DFT results

Compound & Space group & System & measured & Functional & Remark & Result \\
\hline
GaAlN$_{2}$ & P3m1, trigonal & P = 3 GPa & - & mBJ & - & hole effective mass (harmonic mean over directions) 0.751 mₑ \\
TiPbGe$_{2}$O$_{7}$ & C2, monoclinic & - & - & DFT-r2SCAN & - & hole effective mass (harmonic mean over directions) 1.628 mₑ \\
Bi$_{2}$S$_{3}$ & Pccn, orthorhombic & under biaxial strain of +1.6% in the (001) plane & - & DFT-PBEsol & doubtful & hole effective mass (harmonic mean over directions) 1.097 mₑ \\
ScKS$_{2}$ & P6$_{3}$/mmc, hexagonal & - & - & WC & - & hole effective mass (harmonic mean over directions) 0.556 mₑ \\
InAlB2N4 & I-42m & - & - & TASK & doubtful & hole effective mass (harmonic mean over directions) 0.632 mₑ \\
CO$_{2}$ & Pa$\bar{3}$, cubic & - & - & HSE06+D3 & doubtful & hole effective mass (harmonic mean over directions) 5.047 mₑ \\
C5H5BO4 & P21/c & +1.2% biaxial strain in the (001) plane & - & vdW-DF & - & hole effective mass (harmonic mean over directions) 2.722 mₑ \\
Pb$_{5}$Sn$_{3}$O$_{8}$ & I4mm, tetragonal & - & - & PBEsol+D3(BJ) & - & hole effective mass (harmonic mean over directions) 2.385 mₑ \\
CrBaLi$_{2}$O$_{4}$ & I$\bar{4}$2m, tetragonal & - & - & SCAN & - & hole effective mass (harmonic mean over directions) 2.293 mₑ; maximum site-projected spin moment 1.792 μB \\
Cs2KHTe2O8 & C2/m & - & - & r²SCAN+D3(BJ)-ATM & doubtful & hole effective mass (harmonic mean over directions) 6.816 mₑ \\
GaSiSbN$_{4}$ & R3, rhombohedral & - & - & DFT-r2SCAN & - & hole effective mass (harmonic mean over directions) 1.500 mₑ \\
ZnMgSe2 & Pmc21 & - & - & GLLB-SC & - & hole effective mass (harmonic mean over directions) 0.483 mₑ \\
RbCsTeSe & P3m1, trigonal & - & - & MS1 & - & hole effective mass (harmonic mean over directions) 2.130 mₑ \\
CrBaO$_{4}$ & I4$_{1}$/a, tetragonal & ε = -1.5% along [100], all other strain components zero & - & DFT-r2SCAN & doubtful & hole effective mass (harmonic mean over directions) 2.284 mₑ \\
GaSrSiH & P3m1, trigonal & under biaxial strain of +1.2% in the (10$\bar{1}$0) plane & - & rev-vdW-DF2 & doubtful & hole effective mass (harmonic mean over directions) 0.665 mₑ \\
MgCaLi$_{2}$Br$_{6}$ & R3, rhombohedral & - & - & vdW-DF & - & hole effective mass (harmonic mean over directions) 1.101 mₑ \\
C$_{7}$H$_{5}$Br$_{2}$NO$_{2}$ & P$\bar{1}$, triclinic & ε = +2% along [010], all other strain components zero & - & r²SCAN+rVV10 & - & hole effective mass (harmonic mean over directions) 2.647 mₑ; strain energy 0.465 meV per atom; uniaxial normal stress (compression negative) 0.600 GPa \\
hexagonal CdTe & - & under biaxial strain of -1.6% in the (10$\bar{1}$0) plane & unstrained CdTe (F-43m): hole mass 0.72 m_e & GLLB-SC & - & hole effective mass (harmonic mean over directions) 0.251 mₑ \\
AlScCl$_{6}$ & - & atomically thin sheet, biaxial in-plane strain ε = +0.75% & - & DFT (LDA) & doubtful & hole effective mass (harmonic mean over directions) 1.538 mₑ \\
Ag$_{2}$SrSe$_{2}$ & C2/c, monoclinic & - & - & mTASK & - & hole effective mass (harmonic mean over directions) 0.744 mₑ \\
Cu2B2SSe3 & Pc & - & - & DFT-r2SCAN & - & hole effective mass (harmonic mean over directions) 0.427 mₑ; total energy with respect to the C2 configuration with 50% unlike-atom pairs 3.673 meV per atom \\
CsO$_{2}$Cl & Cmcm, orthorhombic & under biaxial strain of +3% in the (100) plane & - & DFT-PBEsol & - & hole effective mass (harmonic mean over directions) 2.063 mₑ; strain energy 1.748 meV per atom; average of the two in-plane principal stresses (tension taken as positive) 0.506 GPa \\
SnZnMgO$_{4}$ & Cm, monoclinic & - & - & AM05 & - & hole effective mass (harmonic mean over directions) 1.765 mₑ \\
C18H14O2Se2 & P-1 & +1.5% biaxial strain in the (010) plane, other dimensions held & - & rVV10 & doubtful & hole effective mass (harmonic mean over directions) 1.593 mₑ \\
pyrite-type SiN$_{2}$ & - & +2.4% (001) biaxial strain, out-of-plane dimension fixed & - & DFT-HSE06 & doubtful & hole effective mass (harmonic mean over directions) 0.680 mₑ \\
Cd$_{3}$STe$_{2}$ & Imm2, orthorhombic & - & - & DFT-PBEsol & - & hole effective mass (harmonic mean over directions) 0.150 mₑ \\
Ge$_{3}$Cl$_{2}$Br$_{4}$ & P$\bar{3}$m1, trigonal & under biaxial strain of +3.6% in the (0001) plane & - & r²SCAN+rVV10 & - & hole effective mass (harmonic mean over directions) 1.378 mₑ; strain energy 10.43 meV per atom; average of the two in-plane principal stresses (tension taken as positive) 1.648 GPa \\
B8 MgTe & - & - & - & LDA (VWN) & - & hole effective mass (harmonic mean over directions) 0.282 mₑ \\
layered CrLiO$_{2}$ & - & -1.6% [0001] uniaxial strain & - & DFT-PBEsol & not the ground state; doubtful & hole effective mass (harmonic mean over directions) 3.500 mₑ \\
Ac$_{2}$MgO$_{4}$ & I4/mmm, tetragonal & - & - & N12 & - & hole effective mass (harmonic mean over directions) 1.559 mₑ; arithmetic mean of the Voigt and Reuss shear moduli 80.82 GPa; isotropic Young's modulus in the Voigt–Reuss–Hill (VRH) scheme 203.8 GPa; elastic modulus C$_{11}$ 255.9 GPa; elastic modulus C$_{12}$ 66.38 GPa \\
MoNb$_{2}$O$_{8}$ & Cmm2, orthorhombic & +3% (001) biaxial strain, out-of-plane dimension fixed & - & WC & - & hole effective mass (harmonic mean over directions) 2.437 mₑ; strain energy 38.18 meV per atom; average of the two in-plane principal stresses (tension taken as positive) 13.72 GPa \\
B$_{2}$Al$_{2}$P$_{3}$Sb & Cm, monoclinic & - & - & GAM & - & hole effective mass (harmonic mean over directions) 0.287 mₑ \\